Simulation summary

## TiSi [No. 62], Ge diffusion by exchange with a vacancy, on the Si site, paired with a V_Si, axes b < c < a
DFT (r2SCAN) results
Bader atomic charge of germanium in the transition-state configuration: -1.27 e
m_Ge at the TS: 0 Bohr magnetons
relaxation volume ΔV_rel at the transition state: 6.9 Å^3
shortest Ge-Si interatomic distance at the saddle point: 2.42 angstrom
shortest Ge-Ti interatomic distance at the saddle point: 2.54 angstrom

## gaseous GaCp3, name: tris(cyclopentadienyl)gallium
ωB97M-V without VV10//ωB97X-D3(BJ) results
remark: not checked against measurements
rotationally averaged electronic polarisability in the static limit: 29.4 Å^3

## gas-phase ligand exchange Ir(acac)(cod) + AlCl3 → Ir(cod)Cl + Al(acac)Cl2, acac: acetylacetonate, cod: 1,5-cyclooctadiene
r²SCAN-D4//ωB97X-D3(BJ) results
remark: not checked against measurements; a lower saddle may exist
298 K enthalpy of the transition structure for elementary step 2 of 2 on the singlet PES relative to infinitely separated reactants: -129.9 kJ/mol

## amorphous In-Ga oxide (In:Ga = 1:5), H atom (neighbours Ga at 1.57 Å (which has 4 O); nearest O at 2.43 and 2.43 Å) at interstitial H (charge -1; as H on metal; nearest metals Ga at 1.6 Å, Ga at 2.3 Å, Ga at 2.4 Å, Ga at 2.8 Å and Ga at 3.0 Å)
HSE06 on r²SCAN geometries results
remark: such values missed their lab check, which had only other elements; a learned potential made the glass; usually not the lowest form at this charge
²H quadrupole coupling constant C_Q: 0.068 MHz
asymmetry η_Q of the quadrupole coupling tensor: 0.30

## amorphous In-Zn oxide (In:Zn = 5:1), O atom (bonded to 4 In; 2.86 Å from the defect) at an O vacancy holding two H (charge +2; as one H on metal and a hydroxyl; the missing O was bonded to 2 In and 1 Zn; nearest metals Zn at 1.9 Å, In at 2.3 Å, In at 2.5 Å, Zn at 2.7 Å and In at 3.4 Å)
DFT (r2SCAN) results
remark: such values missed their lab check; a learned potential made the glass
¹⁷O C_Q: 3.84 MHz
asymmetry η_Q of the quadrupole coupling tensor: 0.70

## the reaction Ru(dmpd)2* → Ru(CH3C(CH)CHC(CH2)CH3)(dmpd)* + H* on Ru(0001) precovered with 10.1 H per nm², 1.59 nm² cell, dmpd: 2,4-dimethylpentadienyl
harmonic transition-state theory on optB88-vdW//rev-vdW-DF2 results
remark: the same calculation in rev-vdW-DF2 missed its lab check on clean surfaces' barriers; the search may have missed a lower arrangement of the layer; any barrier to entering the layer is left out; may be too fast, as any rise to the separated fragments isn't counted
common logarithm of the reaction probability per surface collision from the gas phase at 300 °C, layer blocking not included: 0.0

## HfC [No. 225], Rh-on-Hf substitution (Rh_Hf)
RPBE on r²SCAN geometries results
remark: not checked against measurements
Rh impurity formation energy, referenced to bulk Rh and bulk Hf: 4.30 eV

## clean MgO(100) surface, C atom (bonded to 3 F and C; C-F 1.33 to 1.37 Å, C-C 1.53 Å) of intact adsorbed hexafluoroacetylacetone (enol), areal coverage of 0.71 per square nanometer
r²SCAN ΔSCF on r²SCAN+rVV10 geometries results
remark: not checked against measurements; at best metastable, as a reacted form is lower; a bond of the surface opens; less sure, as electrons probably drifted into a level that the hole pulls down
C 1s binding energy shift relative to gas-phase Hhfac (C bonded to 3 F and C, at 1.34, 1.34, 1.34 and 1.52 Å from its heavy neighbors): -2.55 eV
final-state (screening) part of the C 1s shift (relative to C bonded to 3 F and C in gaseous Hhfac, 1.34, 1.34, 1.34 and 1.52 Å from its heavy neighbours): -1.01 eV

## (2×1) reconstruction of clean Si(001), band of the antisymmetric Si-Cl stretch of Cl bonded to Si (2 modes per cell) at the reacting site after the step SiHCl3(g) → SiCl3* + H* (at the two atoms of one dimer (bare Ge and bare Ge)), 2.4 nm² surface cell
DFT-PBEsol results
remark: the product may have lower forms
harmonic freq. (intensity-weighted avg.): 558 cm⁻¹

## a-InGaZnO (In:Ga:Zn = 2:1:2), In atom (bonded to 5 O; to 6 O without the defect; 3.82 Å from the defect) at an O vacancy holding two H (charge +2; as one H on metal and a hydroxyl; the missing O was bonded to 3 In and 1 Zn; nearest metals Zn at 1.9 Å, In at 2.1 Å, In at 2.2 Å, Ga at 3.7 Å and In at 3.8 Å)
LAK on r²SCAN geometries results
remark: such values missed their lab check, which had only other elements; a learned potential made the glass; the sign means little, as η is near 1
¹¹⁵In nuclear quadrupole coupling constant (C_Q): -333 MHz

## amorphous InGaZnO4 with 6.9 OH groups/nm², surface O atom (bonded to 2 Zn, and to Hf of the adsorbate; accepting an H bond from O; 1.7 Å below the adsorbate-free surface's top heavy atom) beside the adsorbed product of the step O-H* + O-Hf(NMe2)3* → (O)2Hf(NMe2)2* + HNMe2 (earlier: Hf(NMe2)4 binds at O-H and loses NMe2 as HNMe2), areal coverage of 0.86 per square nanometer
r²SCAN ΔSCF on r²SCAN+rVV10 geometries results
remark: its lab check passed, but had no case like this; one small patch, and a learned potential made the glass; the surface is metastable, as it has a lower form; the product may have lower forms
O 1s BE (vs. E_vac of the adsorbate-free surface, one-point calibration to experiment): 534.36 eV
O 1s relative binding energy (substrate line set to zero): -0.18 eV
initial-state O 1s chemical shift referenced to the substrate signal: -0.31 eV
core-hole screening contribution to the O 1s BE shift relative to the substrate signal: 0.13 eV

## an extra Ir atom in amorphous sp²-bonded BN, charge 0, mean over cells' lowest sites
r²SCAN+rVV10 on r²SCAN geometries results
remark: not checked against measurements; the glass is a bond-switching model; the guest binds to a flaw of the glass in some cells; the glass settled further in some cells
heat of solution relative to bulk Ir: 2.35 eV
solution energy referenced to the isolated Ir atom: -5.22 eV

## SiO2 on (110)-oriented Si, O atom (bonded to 2 Si at 1.62 Å with an angle of 132°; 3.3 Å from the defect's centre; 2.5 Å into the amorphous SiO2 from the interface) at a Si dangling bond (backed by three Si, a centre of the Pb family) with added F (charge 0; 0.1 Å into the Si from the interface) in a stack
PBEsol ΔSCF on HSE06 geometries results
remark: atoms' shifts narrowly missed their lab check; one small model of the interface
E_B(O 1s, with defect) − E_B(O 1s, same atom without defect): -0.07 eV
O 1s core-level shift in the initial-state approximation, with respect to the same atom in the absence of the defect: -0.11 eV
final-state contribution to the O 1s core-level shift relative to the same atom without the defect: 0.04 eV

## alpha-Al2O3 [No. 167], pair made of a La-on-Al substitution and an O monovacancy (La_Al–V_O), net spin moment: 1 μB for charge -1, 0 μB for charge -2
hybrid DFT (HSE06) results
remark: the spin is unsure; such values missed their lab check
emission bandwidth at 0 K for hole capture by a center of charge -2: 0.66 eV

## gallium zinc oxide (amorphous, 1 Ga per 2 Zn), O atom (bonded to 1 Ga and 2 Zn; 2.59 Å from the defect) at interstitial H (charge -1; as H on metal; nearest metals Ga at 1.7 Å, Zn at 1.7 Å, Ga at 2.6 Å, Zn at 2.9 Å and Zn at 3.3 Å)
LAK on r²SCAN geometries results
remark: such values missed their lab check; a learned potential made the glass; usually not the lowest form at this charge
¹⁷O C_Q: 4.73 MHz

## one Au adatom at the triangular-microfaceted B step of the Zn(0001) surface
transition-state theory on r²SCAN+rVV10 results
remark: this method missed its lab check on barriers; the adatom is metastable, as it's lower once it enters or rearranges the surface
hopping rate per path along the step edge, at its foot, at 25 °C: 1e+06 s⁻¹
hopping rate per path along the step edge, at its foot, at 100 °C: 1.9e+07 s⁻¹
hopping rate per path along the step edge, at its foot, at 250 °C: 5e+08 s⁻¹
hopping rate per path along the step edge, at its foot, at 400 °C: 3.1e+09 s⁻¹